DFT results

Q: What does PySCF (B3LYP, small basis) give for SiMe3(NHtBu), 150 °C?
A: The energy at the saddle point on the oxide surface is 0.67 eV, the reaction energy E_rxn on the oxide substrate is -0.81 eV and the common logarithm of the selectivity for the oxide surface is 11.9.

Q: What does PySCF (B3LYP, small basis) give for dimethylmethoxysilane at 210 °C?
A: The energy at the saddle point on the oxide surface is 0.98 eV, the reaction energy E_rxn on the oxide substrate is -0.18 eV, the log10 of the dose required to coat the hole (Pa·s) is 12.7 and the log₁₀ of the coated fraction of the slower-reacting surface is -3.00.

Q: What does our DFT code (PBE-D3) give for SiHMe2(N1CCCC1), 100 °C?
A: The energy at the saddle point on the oxide surface is 0.06 eV, the reaction energy E_rxn on the oxide substrate is -0.59 eV and the common logarithm of the selectivity for the oxide surface is 9.73.

Task: estimate the PySCF (B3LYP, small basis) result for SiMe(C(F)(F)C(F)(F)F)F(NMe2), 100 °C.
Answer: energy at the saddle point on the oxide surface 0.36 eV, reaction energy E_rxn on the oxide substrate -0.54 eV and common logarithm of the selectivity for the oxide surface 8.79

Q: What does PySCF (B3LYP, small basis) give for SiMe3(NHMe), 200 °C?
A: The energy at the saddle point on the oxide surface is 0.60 eV, the reaction energy E_rxn on the oxide substrate is -0.68 eV and the log₁₀ of the coated fraction of the slower-reacting surface is -10.6.

Q: What does our DFT code (PBE-D3) give for (dimethylamino)triethylstannane at 300 °C?
A: The energy at the saddle point on the oxide surface is -0.70 eV, the reaction energy E_rxn on the oxide substrate is -0.70 eV, the common logarithm of the selectivity for the oxide surface is 6.88 and the log10 of the dose required to coat the hole (Pa·s) is 1.55.

Task: estimate the DFT code (PBE-D3) result for MeNHSiH3 (T = 300 °C).
Answer: energy at the saddle point on the oxide surface 0.23 eV, reaction energy E_rxn on the oxide substrate -0.52 eV and log10 of the dose required to coat the hole (Pa·s) 3.70

Q: What does our DFT code (PBE-D3) give for SiF3(NHMe), 230 °C?
A: The energy at the saddle point on the oxide surface is 0.34 eV, the reaction energy E_rxn on the oxide substrate is -0.50 eV, the common logarithm of the selectivity for the oxide surface is 1.50 and the log10 of the dose required to coat the hole (Pa·s) is 5.88.

Task: estimate the DFT code (PBE-D3) result for SiMe2(OMe)(NMe2), 200 °C.
Answer: energy at the saddle point on the oxide surface 0.23 eV and reaction energy E_rxn on the oxide substrate -0.69 eV